Simulation summary

Compound	Case	Method	Remark	Net s spin on the atom (in its PAW sphere) [electrons]	Net p spin on the atom (in its PAW sphere) [electrons]	Net d spin on the atom (in its PAW sphere) [electrons]
amorphous InGaZnO4 of low density (5.53 g/cm³)	Ga atom (neighbours O at 1.82, 1.86 and 1.88 Å; nearest metal In at 2.97 Å; 3.99 Å from the defect) with the most spin in its sphere at an O vacancy (charge +1; the missing O was bonded to 1 Ga and 2 Zn; nearest metals Ga at 1.8 Å, Zn at 1.9 Å, Zn at 2.2 Å, Zn at 3.2 Å and Zn at 3.5 Å)	DFT (r2SCAN)	a learned potential made the glass; this form is never the stable one in HSE06	0.084	0.088	0.012